Calculated properties

The reaction Si2H6(g) + Cl* → SiH3* + SiH3Cl(g) (exchange with a surface group; the two bonds swap partners) at a surface Si atom on Cl-terminated Si(111) (1.15 nm² supercell) was studied in r2SCAN+rVV10 (remark: not checked against measurements), where its reaction energy (from the separated reactants to the separated products) equals -0.27 eV.
the reaction RhCl* + H* → Rh* + HCl* on Rh(111) was studied in rev-vdW-DF2 (remark: this method puts whole depositions too far uphill), where its reaction energy (each species adsorbed separately) equals 1.51 eV.
the dissociation of adsorbed SiCl3N(CH3)2 into adsorbed N(CH3)2 and SiCl3 on Si-terminated C49 TiSi2(021) (lattice parameters a < c < b) was studied in optB88-vdW//rev-vdW-DF2 (remark: not checked against measurements), where its reaction energy (each species adsorbed separately) equals -0.72 eV.
Within rev-vdW-DF2//r2SCAN+rVV10, the reaction [C4H7O2]* + Hf(NMe2)4 → NMe2* + [C4H7O2]Hf(NMe2)3 (Hf(NMe2)4 = tetrakis(dimethylamido)hafnium) at a full inhibitor layer of butanoic acid (bound by nPrCOOH + OH* → C4H7O2* + H2O; 3.4 per nm²) on amorphous SiO2 with 4.1 OH/nm² (1.45 nm² supercell) (remark: not checked against measurements; one patch of a glass that a learned potential made; the slab has a lower form) is found to have a reaction energy (from the separated reactants to the adsorbed products) of -1.55 eV.
Within r2SCAN+rVV10, the reaction Ru(tmm)(CO)3 → C7H5O3Ru* + H* (by C-H scission; Ru(tmm)(CO)3 = tricarbonyl(trimethylenemethane)ruthenium) at a full inhibitor layer of ethanol (bound by EtOH → C2H5O* + ½ H2; 5.7 per nm²) on clean Ru(0001) (1.57 nm² supercell) (remark: not checked against measurements; the inhibitors move aside, over an unknown barrier) is found to have a reaction energy (from the separated reactants to the adsorbed products) of 0.02 eV.
Within HSE06-D3(BJ)//r2SCAN+rVV10, the reaction [C2H5O]* + HfCl4 → Cl* + [C2H5O]HfCl3 at a full inhibitor layer of ethanol (bound by EtOH + OH* → C2H5O* + H2O; 5.4 per nm²) on amorphous Al2O3 with 7.2 OH/nm² (1.11 nm² supercell) (remark: not checked against measurements; one patch of a glass that a learned potential made; the slab has a lower form) is found to have a reaction energy (from the separated reactants to the separated products) of -0.37 eV.
Within r2SCAN+rVV10//rev-vdW-DF2, the reaction HBr* → Br* + H* on Al-terminated γ-TiAl(110) (remark: not checked against measurements; the slab's lower magnetic state isn't used) is found to have a reaction energy (each species adsorbed separately) of -1.83 eV.
Within rev-vdW-DF2//r2SCAN+rVV10, the reaction HfCp2Me2 → C12H15Hf* + H* (by C-H scission, with the H going to the surface's N; HfCp2Me2 = bis(cyclopentadienyl)dimethylhafnium) on bare TiN(100) surface (1.16 nm² supercell) (remark: not checked against measurements) is found to have a reaction energy (from the separated reactants to the adsorbed products) of 0.03 eV.
Within r2SCAN+rVV10//rev-vdW-DF2, the surface reaction MoCl_ad → Mo_ad + Cl_ad on I/Mo(110) (I precoverage 6.2 atoms nm⁻²) (surface cell area 1.12 nm²) (remark: this method puts whole depositions too far uphill) is found to have a reaction energy (each species adsorbed separately) of -0.24 eV.
Within optB88-vdW//rev-vdW-DF2, the surface step CH3N(CH3)CH2C(CH3)(O)O* + O* → CH3N(CH2)CH2C(CH3)(O)O* + OH* on the (111) face of copper (remark: not checked against measurements) is found to have a reaction energy (each species adsorbed separately) of 0.12 eV.
Within r2SCAN+rVV10//rev-vdW-DF2, the TiBr4 + AlI2 → AlBrI2 + TiBr3 reaction with all species adsorbed on Al-terminated Al3Ti(110) (remark: this method puts whole depositions too far uphill; may include the slab's own magnetism; the program warned about an electronic state) is found to have a reaction energy (each species adsorbed separately) of 0.10 eV.
Within optB88-vdW//r2SCAN+rVV10, the reaction Hf(NMe2)4 → C8H23HfN4* + H* (by C-H scission; Hf(NMe2)4 = tetrakis(dimethylamido)hafnium) on clean Pt(111) (1.07 nm² supercell) (remark: not checked against measurements; its electronic state is in doubt) is found to have a reaction energy (from the separated reactants to the adsorbed products) of -3.35 eV.